When Sr3Hg2P4 in C2/m is calculated with DFT (PBEsol), the modulus of rigidity (Hill average) is 31.29 GPa, the modulus of elasticity (Hill average) is 78.96 GPa, the Hill-averaged Poisson ratio is 0.262, the longitudinal sound velocity v$_l$ (polycrystalline) is 4.000 km/s, the speed of sound (shear waves, polycrystal) is 2.272 km/s and the θ$_D$^el is 260.8 K.
We ran MACE-MPA-0 (machine-learned potential) on Ti$_3$HfSi$_2$C$_6$ in #156 and found that its modulus of rigidity (Hill average) is 45.04 GPa, its modulus of elasticity (Hill average) is 122.8 GPa, its single-crystal elastic constant C11 is 237.1 GPa, its single-crystal elastic constant C12 is 133.5 GPa, its single-crystal elastic constant C13 is 101.5 GPa and its single-crystal elastic constant C33 is 204.6 GPa.